Ta3Mo3C4N2 (P2, monoclinic)
functional: DFT (r2SCAN)
enthalpy of formation: -0.57 eV per atom

PdFe4Pt2 (Cm, monoclinic)
functional: DFT-PBEsol
enthalpy of formation: -0.08 eV per atom

InGaAl4P2As4 (C2/m, monoclinic)
functional: MS0
remark: doubtful: it includes the strain energy of another functional's geometry
enthalpy of formation: -0.18 eV per atom

W4NbMoGe4Si8 (Amm2)
functional: WC
remark: doubtful: it includes the strain energy of another functional's geometry
enthalpy of formation: -0.30 eV per atom

ScPdIn2 (C2/m)
functional: vdW-DF2
remark: doubtful: it includes the strain energy of another functional's geometry
enthalpy of formation: -0.35 eV per atom

LaTiAlGe2 (I-4m2, tetragonal)
functional: DFT-PBEsol
enthalpy of formation: -0.67 eV per atom

2H-MoSSe (P63mc)
functional: r²SCAN+D3(BJ)
enthalpy of formation: -0.90 eV per atom

Hg2NbF6 (P-31m, trigonal)
functional: SevenNet-0 (machine-learned potential)
enthalpy of formation: -2.29 eV per atom

Pd2AuTe6 (P-31m, trigonal)
functional: DFT-PBEsol
enthalpy of formation: -0.28 eV per atom

LaYCrN4 (P2_1/m, monoclinic)
functional: MACE-MPA-0 (machine-learned potential)
enthalpy of formation: -1.19 eV per atom

SiGeS4 (P2_1, monoclinic)
functional: r²SCAN+D3(BJ)
enthalpy of formation: -0.65 eV per atom

Sr7Ca3 (P-1, triclinic)
functional: hybrid DFT (HSE06)
remark: doubtful: it includes the strain energy of another functional's geometry
enthalpy of formation: 0.01 eV per atom